Simulation summary

When a surface Co atom (bonded to 9 Co, and to F of the adsorbate; 0.1 Å above the adsorbate-free surface's top heavy atom; one of 4 alike) beside reacted XeF2 (split into Xe (with no bond to the surface) and 2 × F (on Co)) on uncovered (0001) face of cobalt (coverage 1.19 per nm²) is calculated with RPBE ΔSCF on r2SCAN+rVV10 geometries (remark: its lab check passed, but had no case like this; other products may be lower; about the mean of a spin-split line), the core-level Co 2p3/2 binding-energy shift (relative to the substrate's own line) is -0.19 eV.